First-principles data

Crystal; Case; Functional; Remark; Energy of the transition state less that on the clean surface, both relative to the gas [eV]
reaction HCOOH* → HCO* + OH* on Ru(10-15) precovered with 2.2 tmm per nm²; 1.35 nm² cell, tmm: trimethylenemethane; RPBE//rev-vdW-DF2; "the layer has a lower arrangement that the search missed; counts from the reactant's rearranged layer; the search may have missed a lower arrangement of the layer"; 0.09
N(CH₃)₂ ligand loss, Mo((CH₃)₃CN)2(N(CH₃)₂)2* → Mo((CH₃)₃CN)2(N(CH₃)₂)* + N(CH₃)₂*, on the (110) surface of molybdenum carrying 9.1 preadsorbed CO per nm²; 1.75 nm² surface supercell; RPBE//rev-vdW-DF2; "it binds differently on the clean surface; the top lies below the separated reactants or products"; 1.59
dissociation of adsorbed H₂O into OH* and H* on Rh(211) bearing 1.7 hexafluoroacetylacetonate per nm²; 1.78 nm² cell, hfac: hexafluoroacetylacetonate; r2SCAN+rVV10//rev-vdW-DF2; "the same calculation in rev-vdW-DF2 missed its lab check on clean surfaces' barriers; the layer has a lower arrangement that the search missed; counts from the reactant's rearranged layer; the search may have missed a lower arrangement of the layer; the slab's lower magnetic state isn't used; the clean surface's cell may differ in width"; 0.11